DFT results

amorphous Ga-Zn oxide (Ga:Zn = 1:5), O atom (bonded to 1 Ga and 2 Zn; 2.95 Å from the defect) at an O vacancy holding one H (charge +1; as H on metal; the missing O was bonded to 1 Ga and 2 Zn; nearest metals Zn at 1.7 Å, Zn at 1.8 Å, Ga at 2.9 Å, Zn at 3.0 Å and Zn at 3.5 Å) / r2SCAN (remark: such values missed their lab check; a learned potential made the glass) / C_Q (e²qQ/h) of ¹⁷O: 4.49 MHz / quadrupolar asymmetry: 0.83
amorphous indium zinc oxide with an atomic In:Zn ratio of 1:3, O atom (bonded to 2 In and 2 Zn at 2.01 to 2.21 Å), pristine structure from quench run 5 / LAK on r2SCAN geometries (remark: such values missed their lab check; a learned potential made the glass) / C_Q (e²qQ/h) of ¹⁷O: 1.66 MHz
AlN, W_Al center, charge 0, spin 3/2, about Cs symmetry, nucleus: Al with 4 N at 1.88 to 1.89 Å, 3.23 Å from the atom with the most spin / DD-PBE0 on HSE06 geometries (remark: the ground state is unsure) / ²⁷Al quadrupolar coupling constant: 2.41 MHz / Voronoi atomic spin population ρ: 0.018 electrons
bare NiAl(110), ordered monolayer of the sulfonic acid C8H18O3S (R-SO3H → RSO3* + ½ H2, R = octyl), 4.33 molecules per nm², 1 per cell / r2SCAN+rVV10 on rev-vdW-DF2 geometries (remark: not checked against measurements) / reaction energy per molecule relative to the uncoated surface and gas-phase molecules (negative = favorable): -2.44 eV / substrate workfunction (WF) before SAM deposition: 4.90 eV
hydroxylated α-cristobalite SiO2(101) (single silanols, 4.9 OH/nm²), C atom (in C6H18N3Zr; bonded to 3 H and C; one of 2 alike) of the adsorbed product of the step O-Zr(NEtMe)3* + NH3 → O-Zr(NH2)(NEtMe)2* + HNEtMe (earlier: Zr(NEtMe)4 binds at O-H and loses NEtMe as HNEtMe), at a coverage of 0.61/nm² / HSE06 ΔSCF on r2SCAN+rVV10 geometries (remark: its lab check passed, but had no case like this; the product may have lower forms) / C 1s BE (vs. E_vac of the adsorbate-free surface, one-point calibration to experiment): 289.81 eV
cubic Y2O3, nearest-neighbor N_O–Hf_Y pair, charge state 0, C1 symmetry / HSE06 at r2SCAN's lattice / d(N–Hf) at the defect: 2.030 Å
Nb4N3 (I4/mmm), vacancy-assisted Cr migration, substitutional on the Nb site, paired with V_Nb / r2SCAN (remark: not checked against measurements; activation energies built on it missed their lab check) / in-plane migration barrier, (001) plane: 3.43 eV / upper-bound activation energy for migration in three dimensions: 4.23 eV / highest transition-state energy among the impurity hops, referenced to the ground-state impurity–vacancy complex: 1.90 eV
amorphous In-Ga oxide (In:Ga = 1:1), Ga atom (bonded to 4 O; 2.38 Å from the defect) at interstitial H (charge +1; as a hydroxyl; nearest metals Ga at 2.4 Å, Ga at 2.4 Å, In at 2.8 Å, In at 2.9 Å and Ga at 3.0 Å) / HSE06 on r2SCAN geometries (remark: such values missed their lab check; a learned potential made the glass; includes a lasting rearrangement of the glass) / ⁷¹Ga quadrupolar coupling constant C_Q: 23.1 MHz
amorphous In-Ga-Zn oxide (In:Ga:Zn = 4:1:1), In atom (bonded to 5 O; 3.82 Å from the defect) at an O vacancy holding one H (charge -1; as H on metal; the missing O was bonded to 3 In; nearest metals In at 2.0 Å, In at 2.1 Å, In at 2.3 Å, In at 3.1 Å and In at 3.3 Å) / r2SCAN (remark: not checked against measurements; a learned potential made the glass; metals trap two of the electrons, and in HSE06 such forms are almost never as stable as charge +1; includes a lasting rearrangement of the glass; without the cell's charged background, about 0.2 eV higher per unit of positive charge; with the core hole its sign may differ) / initial-state contribution to the In 1s binding energy shift from the average over In atoms in the defect-free film: -0.25 eV / change in the atom's initial-state In 1s binding energy on introducing the defect: -0.45 eV
a-HfO2 (6.7 F/nm²), F atom (bonded to Hf of the surface) of reacted F2 (split into 2 × F (on Hf)), at a coverage of 0.84/nm² / PBEsol ΔSCF on r2SCAN+rVV10 geometries (remark: its lab check passed, but had no case like this; one small patch, and a learned potential made the glass; the surface is metastable, as it has a lower form; other products may be lower) / F 1s BE (vs. E_vac of the adsorbate-free surface, one-point calibration to experiment): 689.19 eV
otherwise H-covered Si(110), band of the Ge-Si stretch of SiH bonded to two Cl and Ge (one mode per cell) at the reacting site after the step SiH2Cl2(g) → SiHCl2* + H* (at two bonded surface atoms (bare Ge and bare Ge)), 1.3 nm² cell / PBEsol (remark: not checked against measurements; the product may have lower forms; rough, from few k-points) / in-plane infrared intensity Ix + Iy per cell: 1.5 km/mol
platinum diffusion along the coincidence-site-lattice interface between copper (111) and titanium-terminated TiN(111), 4:3 coincidence cell, rotation angle 30°, TiN strained by -2.4% and -2.4% / r2SCAN (remark: this method missed its lab check; an idealized interface) / E(substitutional Pt) − E(most stable Pt state there): 0.00 eV / energy of the Pt–vacancy pair on the Cu lattice sites above the Pt ground-state configuration there: 0.82 eV